Computed values

Within DFT (LDA), a sheet of Hf2N2IBr (two layers, turned 180°, I over N) (remark: doubtful) is found to have a VBM depth below vacuum of 5.56 eV.
A sheet of Bi2S3 (two layers, turned 180°, S over Bi) was studied in SCAN, where its VBM depth below vacuum equals 6.36 eV.